DFT results

We ran r2SCAN with spin–orbit coupling on K3LiSe2 (Ibam) and found that its spin-orbit-induced spin splitting in the valence band is 0.00 meV, its valence-band spin-splitting constant is 0.00 eV Å, its spin splitting Δ_CB is 0.00 meV and its linear spin-splitting coefficient of the conduction band is 0.00 eV Å.

When C₆H₁₀ClN₃ (C2/c, no. 15) is calculated with r2SCAN with spin–orbit coupling, the spin-orbit-induced spin splitting in the valence band is 0.00 meV, the valence-band spin-splitting constant is 0.00 eV Å, the spin splitting Δ_CB is 0.00 meV and the linear spin-splitting coefficient of the conduction band is 0.00 eV Å.

When the radium bismuth niobium oxide Ra₂BiNbO₆ (R3̄, no. 148) is calculated with r2SCAN with spin–orbit coupling, the spin-orbit-induced spin splitting in the valence band is 0.00 meV, the valence-band spin-splitting constant is 0.00 eV Å, the spin splitting Δ_CB is 0.00 meV and the linear spin-splitting coefficient of the conduction band is 0.00 eV Å.

We ran r2SCAN with spin–orbit coupling on BaBiBS₄ (P2₁/m, no. 11) and found that its spin-orbit-induced spin splitting in the valence band is 0.00 meV, its valence-band spin-splitting constant is 0.00 eV Å, its spin splitting Δ_CB is 0.00 meV and its linear spin-splitting coefficient of the conduction band is 0.00 eV Å.

We ran r2SCAN with spin–orbit coupling on BaCaAsI (R3m) and found that its spin-orbit-induced spin splitting in the valence band is 0.00 meV, its spin splitting Δ_CB is 0.00 meV and its linear spin-splitting coefficient of the conduction band is 0.05 eV Å.

When Cs₃Cd₂Br₅Cl₂ (I4/mmm, no. 139) is calculated with r2SCAN with spin–orbit coupling, the spin-orbit-induced spin splitting in the valence band is 0.00 meV, the valence-band spin-splitting constant is 0.00 eV Å, the spin splitting Δ_CB is 0.00 meV and the linear spin-splitting coefficient of the conduction band is 0.00 eV Å.

We ran r2SCAN with spin–orbit coupling on C₂H₄N₄S (P2₁/c, no. 14) and found that its spin-orbit-induced spin splitting in the valence band is 0.00 meV, its valence-band spin-splitting constant is 0.00 eV Å, its spin splitting Δ_CB is 0.00 meV and its linear spin-splitting coefficient of the conduction band is 0.00 eV Å.

When K₉BiP₄S₁₆ (P2₁2₁2, no. 18) is calculated with r2SCAN with spin–orbit coupling, the spin-orbit-induced spin splitting in the valence band is 0.00 meV, the spin splitting Δ_CB is 21 meV and the linear spin-splitting coefficient of the conduction band is 0.16 eV Å.

We ran r2SCAN with spin–orbit coupling on the potassium strontium cerium fluoride K₂SrCeF₈ (I4̄m2, no. 119) and found that its spin-orbit-induced spin splitting in the valence band is 0.00 meV and its spin splitting Δ_CB is 0.00 meV.

We ran r2SCAN with spin–orbit coupling on KPbAsCl₆ (P312, no. 149) and found that its spin-orbit-induced spin splitting in the valence band is 0.00 meV and its spin splitting Δ_CB is 0.00 meV.

We ran r2SCAN with spin–orbit coupling on Ag₂GeS₃ (P2₁/c, no. 14) and found that its spin-orbit-induced spin splitting in the valence band is 0.00 meV, its valence-band spin-splitting constant is 0.00 eV Å, its spin splitting Δ_CB is 0.00 meV and its linear spin-splitting coefficient of the conduction band is 0.00 eV Å.

When post-perovskite NaZnF₃ (Cmcm, no. 63) is calculated with r2SCAN with spin–orbit coupling, the spin-orbit-induced spin splitting in the valence band is 0.00 meV, the valence-band spin-splitting constant is 0.00 eV Å, the spin splitting Δ_CB is 0.00 meV and the linear spin-splitting coefficient of the conduction band is 0.00 eV Å.